- pristine Co(0001), surface Co atom (bonded to 9 Co, and to C of the adsorbate; 0.1 Å above the adsorbate-free surface's top heavy atom; one of 3 alike) beside reacted COS (split into CO (on Co) and S (on Co)), surface coverage 1.19 nm⁻²: r2SCAN ΔSCF on r2SCAN+rVV10 geometries (remark: its lab check passed, but had no case like this; other products may be lower; about the mean of a spin-split line) Co 2p3/2 CLS relative to the substrate component -0.09 eV, initial-state Co 2p3/2 chemical shift referenced to the substrate signal -0.13 eV, Co 2p3/2 core-level shift from the substrate line (final-state part only) 0.04 eV